Computed values

hydroxylated monoclinic ZrO2(-111), with 4.5 bridging OH per nm², bis(ethylcyclopentadienyl)ruthenium adsorbed on a full inhibitor layer of acetylacetone (enol) (bound by Hacac + OH* → C5H7O2* + H2O; 3.0 per nm²), 1.33 nm² cell, gas at 10 Pa | transition-state theory on HSE06-D3(BJ)//r2SCAN+rVV10 (remark: not checked against measurements; with estimated vibrations) | log₁₀ of the equilibrium fractional surface coverage of the undissociated molecule at 250 °C, reactions excluded: -8.4
gaseous Ni(OMe), name: methoxonickel | ωB97M-V//ωB97X-D3(BJ) (remark: a ground state's spin is unsure; an electronic state is unsure) | Ni 4s weight in the excess-electron MO of the relaxed anion: 67 % | O 2p weight in the excess-electron MO of the relaxed anion: 8 % | fraction of the excess-electron orbital not spanned by the occupied free-atom shells at the anion equilibrium geometry: 19 % | √⟨r²⟩ of the excess-electron orbital at the anion's equilibrium structure: 2.1 Å
the gas-phase reaction Ta(NtBu)(NEtMe)3 → Ta(NtBu)H(NEtMe)2 + MeN=CHMe | ωB97M(2)//PBE0-D3(BJ) (remark: not checked against measurements) | one-step enthalpic barrier at 298 K: 180.7 kJ/mol
hydroxylated bixbyite Y2O3(111), with 3.1 bridging OH per nm², after replacing 2.1 OH per nm² by Cl, reaction OH(surface) + HCl(g) → Cl(surface) + H2O(g), 1.94 nm² cell | RPBE//r2SCAN+rVV10 (remark: not checked against measurements) | mean energy change of the reaction on going from zero to this coverage: -0.77 eV | avg. reaction energy, initial coverage 1.0 nm⁻², final coverage as stated: -0.62 eV